First-principles data

When HgZn2S3 (C2) is calculated with r2SCAN, the lowest Γ-point phonon frequency excluding acoustic modes (imaginary reported as negative) is 46.79 cm⁻¹, the average κL at 300 K is 3.324 W m⁻¹ K⁻¹ and the mean κ_lat of the monoisotopic crystal at T = 300 K is 3.360 W m⁻¹ K⁻¹.
We ran PET-OMAD-S (machine-learned potential) on tetragonal Hg5Se2Te3 (I-4m2) and found that its lowest Γ-point phonon frequency excluding acoustic modes (imaginary reported as negative) is 12.41 cm⁻¹.